First-principles data

Formula & System & Method & KE(defect Be)/KE(mode) & Fraction of the mode's kinetic energy on an N atom 1.75 Å from the defect's Be (larger fraction of 2 such atoms) & Proportion of the vibrational mode's kinetic energy carried by an N neighbour 1.75 Å away from the Be of the defect (lesser share of 2 such neighbours) & Modal KE fraction (S neighbour, 2.14 Å from defect Be) & Modal KE fraction (N neighbour, 1.76 Å from defect Be) & Vibration angle of the defect's Be atom with respect to the c-axis [deg] \\
\hline
gallium(III) nitride & Be$_\text{Ga}$–S$_\text{N}$ complex, charge 0, Cs symmetry, local vibrational mode: the highest of 5, in a phonon gap & r2SCAN meta-GGA & 0.29 & 0.24 & 0.23 & 0.03 & 0.02 & 90 \\